tetragonal TaRb2FrTe4 [I-42m, #121], (001) surface, 9.2 Å thick by HISS => CBM depth below vacuum 3.10 eV
orthorhombic ZnCu2GeSe3Te [Amm2, #38] by PET-OMat-S (machine-learned potential) => formation energy per atom -0.30 eV atom⁻¹